{"formula": "K₂AuBr₄", "sg": "P4/mmm, #123", "xc": "optB88-vdW", "remark": "doubtful: it includes the strain energy of another functional's geometry", "ΔEf [eV/atom]": -1.35}